DFT results

Crystal  Theory  Remark  Thermochemical threshold energy at 0 K [eV]
the gas-phase dissociative electron attachment e⁻ + SiMe3I → SiMe2I + CH3⁻  B2GP-PLYP-D3(BJ)//ωB97X-D3(BJ)  not checked against measurements  3.83
dissociative attachment (e + Al(OSiH3) → SiH3O⁻ + Al, gas phase)  PBE0-D3(BJ)//ωB97X-D3(BJ)  not checked against measurements  2.63
Cu(NH2)⁺ formation from gas-phase CuCl(NH2) (e⁻ + CuCl(NH2) → Cu(NH2)⁺ + Cl + 2e⁻)  CCSD(T)//ωB97X-D3(BJ)  not checked against measurements  11.34
gas-phase dissociative ionization e⁻ + SnH2(vinyl) → SnH(vinyl)⁺ (rearranged) + H + 2 e⁻  CCSD(T)//ωB97X-D3(BJ)  not checked against measurements  8.59
the gas-phase ion-pair formation e⁻ + BCl3(OMe2) → BCl2(OMe2)⁺ + Cl⁻ + e⁻  CCSD(T)//ωB97X-D3(BJ)  not checked against measurements  6.61
gas-phase DEA reaction e⁻ + BrF → Br⁻ + F  r2SCAN-D4//ωB97X-D3(BJ)  not checked against measurements  -0.79
dissociative (e,2e) ionization of gas-phase TiCl(NH3) to NH3⁺ and neutral TiCl  PBE0-D3(BJ)//ωB97X-D3(BJ)  not checked against measurements; a ground state's spin is unsure  11.13
reaction SeO2(g) + e⁻ → SeO⁺(g) + O⁻(g) + e⁻  r2SCAN-D4//ωB97X-D3(BJ)  not checked against measurements  12.79